tetragonal ThIr2Be2 intermetallic [I4/mmm], treated as non-magnetic by r²SCAN -> density 13.53 g/cm^3, cohesive energy 6.33 eV/atom, density of states at the Fermi level 0.337 per eV per atom
HfTiTe [P4/nmm] by r2SCAN+rVV10 -> density 8.55 g/cm^3, ΔE vs. competing phases 31 meV/atom, cohesive energy 5.26 eV/atom, density of states at the Fermi level 0.53 per eV per atom
KAgMn3Se4 [Cmm2] by r2SCAN+rVV10 -> density 4.31 g/cm^3, ΔE vs. competing phases 44 meV/atom, cohesive energy 3.69 eV/atom
trigonal rubidium platinum sulfide (RbPt2S3) [P-3m1] by r²SCAN -> density 6.41 g/cm^3, cohesive energy 4.31 eV/atom
monoclinic potassium magnesium zinc silicide (K4MgZnSi2) [C2/m] by r²SCAN -> density 1.94 g/cm^3, ΔE vs. competing phases 52 meV/atom, cohesive energy 2.05 eV/atom
tetragonal hafnium zirconium tantalum silicide (HfZrTa4Si2) [I-4m2] by GGA-PBE -> density 11.91 g/cm^3, ΔE vs. competing phases 46 meV/atom, cohesive energy 7.25 eV/atom, density of states at the Fermi level 0.63 per eV per atom
PdSeS [Pca21] by r²SCAN -> density 5.57 g/cm^3, ΔE vs. competing phases 12 meV/atom, cohesive energy 3.52 eV/atom
hexagonal Ti6CoGa2 intermetallic [P-62m] by GGA-PBE -> density 5.59 g/cm^3, ΔE vs. competing phases -1 meV/atom, cohesive energy 5.03 eV/atom, density of states at the Fermi level 1.42 per eV per atom